{"formula": "TiSnSe4", "sg": "P2/m", "case": "sheet, 1 layer", "xc": "PBE+D3(BJ)", "mean distance to the nearest neighbour [Å]": 2.598, "height between the outermost atoms [Å]": 3.186, "lattice constant a [Å]": 3.592, "lattice constant b [Å]": 6.560}
{"formula": "HfPdSi(010)", "sg": "Pnma", "case": "5.8 Å film", "xc": "DFT (PBEsol)", "mean distance to the nearest neighbour [Å]": 2.521, "distance between the film's outermost nuclei [Å]": 4.036, "shortest distance between two atoms [Å]": 2.358}
{"formula": "Ba2ScTaS6(11-20)", "sg": "R-3", "case": "14.1 Å film", "xc": "DFT (PBE)", "mean distance to the nearest neighbour [Å]": 2.532, "distance between the film's outermost nuclei [Å]": 13.30, "shortest distance between two atoms [Å]": 2.278}
{"formula": "1T-hafnium disulfide", "sg": "P-3m1", "case": "2D sheet, 5 layers", "xc": "PBE+D3(BJ)", "mean distance to the nearest neighbour [Å]": 2.537, "height between the outermost atoms [Å]": 25.93, "mean spacing of the layers [Å]": 5.754}
{"formula": "WSSe", "sg": "Cm", "case": "sheet, 1 layer", "xc": "PBE+D3(BJ)", "mean distance to the nearest neighbour [Å]": 2.456, "height between the outermost atoms [Å]": 3.264, "lattice constant a [Å]": 3.222}
{"formula": "C54 titanium digermanide(010)", "sg": "Fddd", "case": "8.5 Å film", "xc": "r2SCAN meta-GGA", "mean distance to the nearest neighbour [Å]": 2.590, "distance between the film's outermost nuclei [Å]": 7.559, "shortest distance between two atoms [Å]": 2.553}
{"formula": "Sb4S3Se3", "sg": "Pmc21", "case": "2D sheet, 1 layer", "xc": "PBE+D3(BJ)", "mean distance to the nearest neighbour [Å]": 2.572, "height between the outermost atoms [Å]": 6.779, "lattice constant a [Å]": 3.895, "lattice constant b [Å]": 9.334}
{"formula": "RbMoRuAs2", "sg": "I-4m2", "case": "(100) surface, 7.8 Å film", "xc": "DFT (PBE)", "mean distance to the nearest neighbour [Å]": 2.714, "distance between the film's outermost nuclei [Å]": 6.301, "shortest distance between two atoms [Å]": 2.435}
{"formula": "MoSTe", "sg": "P3m1", "case": "2D sheet, 2 layers", "xc": "PBE+D3(BJ)", "mean distance to the nearest neighbour [Å]": 2.515, "height between the outermost atoms [Å]": 9.822, "mean spacing of the layers [Å]": 6.433}
{"formula": "VMoN2", "sg": "P63/mmc", "case": "(11-20) surface, 5.6 Å film", "xc": "DFT-LDA", "mean distance to the nearest neighbour [Å]": 1.960, "distance between the film's outermost nuclei [Å]": 3.998, "shortest distance between two atoms [Å]": 1.905}
{"formula": "Ti3O2(10-11)", "sg": "R-3c", "case": "4.2 Å film", "xc": "DFT (PBEsol)", "mean distance to the nearest neighbour [Å]": 1.957, "distance between the film's outermost nuclei [Å]": 2.984, "shortest distance between two atoms [Å]": 1.917}
{"formula": "MgCd4Te5(100)", "sg": "Imm2", "case": "7.0 Å film", "xc": "DFT (PBE)", "mean distance to the nearest neighbour [Å]": 2.808, "distance between the film's outermost nuclei [Å]": 5.064, "shortest distance between two atoms [Å]": 2.761}
{"formula": "nickel gallium sulfide (NiGa2S4)", "sg": "P-3m1", "case": "2D sheet, 2 layers", "xc": "rev-vdW-DF2", "mean distance to the nearest neighbour [Å]": 2.282, "height between the outermost atoms [Å]": 20.92, "mean spacing of the layers [Å]": 12.02}
{"formula": "hcp zinc(0001)", "sg": "P63/mmc", "case": "20.9 Å film", "xc": "DFT (PBEsol)", "mean distance to the nearest neighbour [Å]": 2.635, "distance between the film's outermost nuclei [Å]": 18.75, "shortest distance between two atoms [Å]": 2.635}
{"formula": "AgCuAl", "sg": "P3m1", "case": "(11-20) surface, 4.2 Å film", "xc": "DFT (PBEsol)", "mean distance to the nearest neighbour [Å]": 2.535, "distance between the film's outermost nuclei [Å]": 2.896, "shortest distance between two atoms [Å]": 2.400}
{"formula": "TiAgAl2(110)", "sg": "P4/mmm", "case": "4.1 Å film", "xc": "DFT (PBEsol)", "mean distance to the nearest neighbour [Å]": 2.705, "distance between the film's outermost nuclei [Å]": 2.455, "shortest distance between two atoms [Å]": 2.696}